First-principles data

PET-OMAD-S (machine-learned potential) run on Na2ZnGeCl6 [R3] finished: bulk modulus B = 14 GPa
BLYP+D3 run on ordered Rb2S0.5Se0.5 [No. 166], in the K4SSe lattice finished: theoretical min. direct gap = 2.587 eV
DFT-HSE06 run on AgHg2ScSe4 [No. 121] finished: formation energy per atom = -0.73 eV per atom
r²SCANh run on ZB gallium monoarsenide, shear strain of +1.5% between the [110] and [001] directions finished: theoretical electronic band gap = 1.49 eV [observed: unstrained GaAs (F-43m): band gap 1.43 eV (bulk)]
HISS run on Ga7As6P [No. 119] finished: theoretical electronic band gap = 1.92 eV
r²SCAN+rVV10 run on Mg4S2SeTe [Amm2] finished: V/N = 25.8 Å3/atom
AM05 run on NaAgCdPbO4 [No. 82] finished: theoretical electronic band gap = 0.00 eV
DFT-PBEsol run on Li2BaCaAs2 [P-3m1] finished: bulk modulus B = 43 GPa
PBEsol+DMFT run on RuSi2Al6 [P-62m] finished: theoretical electronic band gap = 0.00 eV
DFT-r2SCAN run on BaSrScNbO6 [Cm], -0.5% biaxial strain in the (001) plane (remark: without LO-TO splitting) finished: maximum zone-center phonon frequency (no LO-TO splitting) = 816 cm^-1
DFT-r2SCAN run on BeZn3S4 [No. 215] finished: V/N = 18.2 Å3/atom
HISS run on FeGa2Si [No. 194], under biaxial strain of -3.6% in the (0001) plane finished: V/N = 12.3 Å3/atom